First-principles data

According to PBEsol, W$_3$MoCu$_2$Al$_{10}$ (#123) (-0.5% biaxial strain in the (001) plane) (remark: doubtful: the average over energy may be far from the value at the Fermi level itself, and can even change the other way) has a density of electronic states g(E) within roughly 0.4 eV on either side of the Fermi level of 0.175 states/eV per atom.
According to HSE06, Ti3Nb3CN5 (P3m1) has a density of electronic states g(E) within roughly 0.4 eV on either side of the Fermi level of 0.352 states/eV per atom.
According to BEEF-vdW, TaNiP (#62) has a density of electronic states g(E) within roughly 0.4 eV on either side of the Fermi level of 0.340 states/eV per atom.
At the r2SCAN level, Mg$_2$HfZrRh$_2$Ga$_2$ (#115) (P-4m2 order with 33% unlike pairs) shows a density of electronic states g(E) within roughly 0.4 eV on either side of the Fermi level of 0.389 states/eV per atom.
At the r2SCAN-L level, Rb$_2$MnFeC$_6$N$_6$ (#225) (-1% uniaxial strain along [111]) shows a density of electronic states g(E) within roughly 0.4 eV on either side of the Fermi level of 0.257 states/eV per atom, a spin polarisation in the vicinity of the Fermi level of -99.05 % and a maximum local spin moment of 0.936 Bohr magnetons.
At the BEEF-vdW level, MgZrRuRh (#215) shows a density of electronic states g(E) within roughly 0.4 eV on either side of the Fermi level of 0.482 states/eV per atom.
According to PBEsol, DyCuPb (#216) has a density of electronic states g(E) within roughly 0.4 eV on either side of the Fermi level of 2.039 states/eV per atom, a spin polarisation in the vicinity of the Fermi level of -87.43 % and a maximum local spin moment of 4.729 Bohr magnetons.
At the PBEsol level, BaCa$_3$Ni$_6$Cu$_2$ (#160) shows a density of electronic states g(E) within roughly 0.4 eV on either side of the Fermi level of 0.657 states/eV per atom.
At the PBEsol level, CuAl2O4 (Fd-3m) (-1% uniaxial strain along [001]) shows a density of electronic states g(E) within roughly 0.4 eV on either side of the Fermi level of 0.480 states/eV per atom, a spin polarisation in the vicinity of the Fermi level of -70.01 %, a maximum local spin moment of 0.634 Bohr magnetons, a strain energy E$_s$ of 0.135 meV per atom and a tension-positive uniaxial stress of -0.606 GPa.
According to r2SCAN, Ni$_8$CuAu$_3$ (#187) (at 1.5 GPa) has a density of electronic states g(E) within roughly 0.4 eV on either side of the Fermi level of 1.161 states/eV per atom, a spin polarisation in the vicinity of the Fermi level of -68.72 % and a maximum local spin moment of 0.699 Bohr magnetons.
At the PBEsol level, Cu2CoGaSe4 (Fmm2) (spins 120° spiral) shows a density of electronic states g(E) within roughly 0.4 eV on either side of the Fermi level of 0.550 states/eV per atom, a maximum local spin moment of 1.812 Bohr magnetons and a ΔE with respect to the parallel-spin start of 3.200 meV per Co atom.
According to HSE06, IrGe (#62) has a density of electronic states g(E) within roughly 0.4 eV on either side of the Fermi level of 0.389 states/eV per atom, a Hill-averaged shear modulus G$_H$ of 59.50 GPa, a modulus of elasticity (Hill average) of 161.1 GPa, a Poisson's ratio (Hill) of 0.354, a longitudinal sound speed in the polycrystalline material of 4.292 km s⁻¹ and a S-wave velocity of the polycrystalline material of 2.041 km s⁻¹.